DFT results

DFT (LDA) predicts that the (100) Hf3Si2 surface (#127) (thickness t = 3.5 Å) (remark: doubtful: it includes the strain energy of another functional's geometry) has a surface formation energy of 2.72 J/m2. DFT (LDA) predicts that TlGaSSe (P-6m2) has a theoretical HOMO-LUMO gap of 0.048 eV. PBE+D3(BJ) gives ordered NbMoSe2.5Te1.5 (#6) a lattice parameter a of 5.944 Å, a b-axis lattice constant of 3.422 Å and a c-axis length of 13.03 Å. DFT-r2SCAN gives RbH2ZnOI3 (#9) a theoretical E_gap of 3.44 eV. PET-MAD-S 1.6 (machine-learned potential) gives In3Ga2P3SbAs (Pm) a Voigt–Reuss–Hill shear modulus of 30.92 GPa, an aggregate Young's modulus Y (VRH) of 79.23 GPa, a maximum phonon frequency at Γ (simulation cell) of 350.1 cm^-1 and an energy of mixing ΔE_mix (reference states: In3Ga2P3As2 and In3Ga2P3Sb2, both in space group Cm) of 2.723 meV atom⁻¹. revTPSS gives neutral antisite selenium on the tellurium sublattice (Se_Te) (next to 2 Bi and 1 Sc) in a sheet of BiScSeTe2 (20-site supercell) a theoretical largest gap near E_F of 0.784 eV and a theoretical HOMO-LUMO gap of 0.784 eV. DFT-PBEsol gives a lithium-on-sodium substitution (Li_Na) in Na2Ti2Sb2O (#139) (1 out of 10) a lattice parameter a of 4.088 Å, a c-axis length of 16.69 Å, an average distance from the dopant site to its 6 nearest neighbors of 2.785 Å and a relative change in volume per atom of -0.242 %. HSE06@PBE predicts that Cd4SSeTe2 (Cm) has a theoretical E_g (direct) of 0.830 eV. PET-OMat-S (machine-learned potential) gives MnFe2Co2 (Immm) a Voigt–Reuss–Hill shear modulus of 65.15 GPa, an aggregate Young's modulus Y (VRH) of 158.7 GPa, a polycrystalline Poisson's ratio ν (Hill average) of 0.218, a longitudinal wave velocity of the polycrystalline aggregate of 4.624 km/s, a v_t (polycrystal) of 2.777 km/s and an elastic-constant Debye temperature T_D of 408.9 K. MACE-MPA-0 (machine-learned potential) gives a neutral Mn vacancy (14-fold site) in Ta3Mn3Sb2 (Pmm2) (32-atom cell, from the pure elements) an E_f of 0.62 eV. PET-OMat-S+D3(BJ) (machine-learned potential) predicts that In3GaSeS3 (Pm) has a Voigt–Reuss–Hill shear modulus of 16.40 GPa, an aggregate Young's modulus Y (VRH) of 41.60 GPa, a maximum phonon frequency at Γ (simulation cell) of 309.4 cm^-1 and an energy of mixing ΔE_mix (reference states: In3GaSe4 and In3GaS4, both in space group Pm) of 3.878 meV atom⁻¹. GFN1-xTB (tight binding) gives a neutral sulfur-site vacancy (V_S) (site 5 of 6) in TaMo3S6Se2 (#6) (24-site supercell) a near-Fermi-level density of states (DOS, window half-width ≈ 0.4 eV) of 0.372 states/eV per atom. DFT-PBEsol predicts that the (100) surface of RuCoSi2 (P21) (4.6 Å film) has a near-Fermi-level density of states (DOS, window half-width ≈ 0.2 eV) of 0.951 states/eV per atom, a spin polarization ratio near the Fermi energy of -8.01 % and a maximum site-projected spin moment of 0.092 μB. HSE03 predicts that Sc4In2O9 (#8) has a theoretical E_gap of 4.19 eV. PBE+D3 gives the (100) surface of β-Ga2O3 (C2/m) (11.9 Å film) (remark: doubtful: it includes the strain energy of another functional's geometry) a surface formation energy of 0.79 J/m2. DFT-r2SCAN gives GaAl5As2P4 (#6) (remark: doubtful: it includes the strain energy of another functional's geometry) an energy of mixing ΔE_mix (reference states: GaAl5As6 and GaAl5P6, both in space group Pmm2) of 4.754 meV atom⁻¹.